Simulation summary

The (110) surface of YZr4Ru5 (P4/mmm) (6.9 Å film) was studied in HSE (remark: doubtful: it includes the strain energy of another functional's geometry), where its surface energy per unit area equals 2.43 J/m2. the AgPdZr(110) surface (I4mm) (thickness t = 12.3 Å) was studied in rev-vdW-DF2, where its work function equals 4.46 eV. Within r²SCAN+D3(BJ), GeBiTe3 (P-31m) is found to have a formation energy per atom of -0.19 eV atom⁻¹. Within PET-OMAD-S (machine-learned potential), a Ge substitutional on Al (Ge(Al)) (site 3 of 5) in Al7MgSr2 (P-4m2) (sublattice concentration 1/28) is found to have a substitution energy of -0.16 eV. Within HISS, the (10-10) surface of Cd3S2Te (P63mc) (7.4 Å film) is found to have a calculated Eg^dir of 2.017 eV. the InScSe2(11-20) surface (R3m) (thickness t = 7.6 Å) was studied in HSE, where its calculated Eg^dir equals 1.487 eV. An atomically thin sheet of Ge2STe (Pmc2_1) (4-layer-thick film) was studied in r²SCAN+rVV10, where its cleavage energy Ecl equals 0.50 J/m2. Within SCAN+rVV10, the neutral Ca self-interstitial (Ca(i)) in Ga4NiCa (Pmma) (24-atom host supercell, chemical potentials taken from the elemental phases) (remark: doubtful: it includes the strain energy of another functional's geometry) is found to have an energy of formation of 3.39 eV. Within r²SCAN+SOC, the (001) surface of Mo3IrPt2 (P2/m) (13.3 Å film) is found to have a work function of 5.09 eV. A Sn substitutional on Al (Sn(Al)) in Al2Sr3Si2 (C2/m) (sublattice concentration 1/10) was studied in r²SCAN, where its cell length a equals 6.428 angstrom, its b equals 19.25 angstrom, its unit-cell parameter c equals 4.208 angstrom, its mean dopant–neighbour distance over the 3 closest atoms equals 2.670 angstrom and its per-atom volume change ΔV/V0 equals 0.558 %. Within vdW-DF3-opt1, the In3Hf2Mg(110) surface (P4/mmm) (thickness t = 8.8 Å) is found to have a work function of 4.08 eV. Within r²SCAN+rVV10, a neutral Se vacancy (site 6 of 6) in Ga7AlSe6S2 (P3m1) (48-atom cell) is found to have a calculated largest energy gap near the Fermi level of 1.000 eV and a calculated HOMO-LUMO energy gap ΔEHL of 1.000 eV.